DFT-PBEsol run on RuPtRh2Ni2 (space group C2/m) finished: mean distance from Rh to its 12 nearest neighbours = 2.629 Å, mean distance from Pt to its 12 nearest neighbours = 2.631 Å